Computed values

| Crystal | Symmetry | Case | Functional | Result |
|---|---|---|---|---|
| Sr-In compound SrIn<sub>3</sub> | P6<sub>3</sub>/mmc | compare: mixture | LDA against the same mixture | energy in LDA above the mixture of its competing phases 21 meV per atom |
| ilmenite MgTiO<sub>3</sub> | - | temperature: 300, grain: 20 | Boltzmann equation in PET-MAD, on a structure that the potential relaxed and DFT didn't | share of the lattice thermal conductivity that is tunnelling between modes at 300 K by the Boltzmann equation in a learned potential 5 %; share of the heat-carrying phonons' scattering that is by four-phonon collisions at 300 K by the Boltzmann equation in a learned potential 5 %; free path beyond which half of the heat is carried at 300 K by the Boltzmann equation in a learned potential 38.5 nm; mean lattice thermal conductivity in grains of 20 nm at 300 K by the Boltzmann equation in a learned potential 5.29 W/(m K) |
| PdIBr | P2<sub>1</sub> | - | HSE06+D3 | computed band gap 1.14 eV |
| Li2ZnGa | F-43m | - | PBEsol | logarithmic mean energy of the phonons that couple 18.8 meV; London penetration depth without defects 31 nm; coherence length without defects 11127 nm; product of λ and the phonons' mean square energy 233 meV²; thermodynamic critical field at 0 K 1 mT |
| potassium titanium tungsten oxide K<sub>2</sub>TiWO<sub>6</sub> | Fm-3m | - | r2SCAN+rVV10 | net moment 0.00 μB/atom |
| Ba<sub>2</sub>MoO<sub>3</sub>F<sub>4</sub> | Cc | - | G0W0@r2SCAN | least direct gap by G0W0 from r2SCAN 5.61 eV; excess of the least direct gap over the band gap by G0W0 from r2SCAN 0.00 eV |
| Zr3GeO8 | P-43m | - | r2SCAN | density 6.06 g/cm³; energy above competing phases -3 meV/atom; cohesive energy 6.91 eV/atom |
| lithium tungsten oxide LiWO<sub>3</sub> | R3c | - | PBEsol | energy of formation -2.18 eV/atom |